Calculated properties

Within PBEsol ΔSCF on r2SCAN+rVV10 geometries, a B atom (bonded to 3 F, and to O of the surface) of intact adsorbed BF3 on amorphous SiO2 surface with OH at an areal density of 4.1 nm⁻² (coverage 0.69 per nm²) (remark: its lab check passed, but had no case like this; one small patch, and a learned potential made the glass; the surface is metastable, as it has a lower form; at best metastable, as a reacted form is lower) is found to have a B 1s core-electron binding energy (CEBE) from the adsorbate-free substrate's vacuum level on a scale anchored to one measured line of 200.56 eV.